Simulation summary

[r²SCAN] ordered AlP0.2Sb0.8 (Imm2): density = 3.953 g/cm³, mean distance to the nearest neighbour = 2.556 Å, lattice constant a = 4.267 Å, lattice constant b = 21.37 Å, lattice constant c = 6.017 Å, mean distance from the Al site to its 4 nearest neighbours = 2.616 Å
[r²SCAN] yttrium thallium telluride YTlTe2 (R-3m): static permittivity = 20.8
[WC] Ti2PtPdGa2 intermetallic (P-6m2), external pressure of 8 GPa: calculated band gap = 0.00 eV
[vdW-DF] ordered In0.5Ga0.25Al0.25Sb0.75P0.25 (Cm): energy of formation = -0.21 eV per atom
[PBEsol+D3] gold tin arsenide AuSnAs (R3m): energy of formation = 0.13 eV per atom
[r2SCAN+SOC] SrAgZnGa2 (I-4m2): calculated band gap = 0.00 eV
[PET-OMAD-S (machine-learned potential)] scandium sulfide Sc2S (I4/mmm) (remark: without LO-TO splitting): top optical phonon = 319 cm⁻¹
[PBEsol] LiYSSe (Cmm2): calculated band gap = 1.77 eV
[PBEsol] In2Zn2NiPdTi2 (P-4m2), lattice parameters set to Zr2PdNiZn2In2 values: lowest optical phonon at the zone centre (negative if imaginary) = -32.17 cm⁻¹
[r2SCAN+D3(BJ)] HfSSe (Pmn2_1): energy of formation = -1.72 eV per atom
[PBEsol] Sr2Cd2In6O12Te (Fmm2) (remark: doubtful): hole mass (harmonic mean over directions) = 6.914 m_e
[HSE06] cubic double perovskite NbAlSr2O6: calculated band gap = 4.48 eV
[PBEsol] ordered CdBeS1.5Se0.5 (Pmm2): shear modulus (Hill average) = 30.57 GPa, Young's modulus (Hill average) = 80.45 GPa, Poisson's ratio (Hill average) = 0.316, longitudinal speed of sound in a polycrystal = 5.066 km/s, transverse speed of sound in a polycrystal = 2.628 km/s
[LDA] sodium lithium silver carbide Na2LiAg3C6 (R32): energy of formation = 0.67 eV per atom
[SevenNet-0 (machine-learned potential)] potassium lutetium fluoride KLu2F7 (Cmmm): energy of formation = -3.92 eV per atom
[GFN1-xTB (tight binding)] tin carbide Sn11C (P3m1): volume = 30.4 Å³ per atom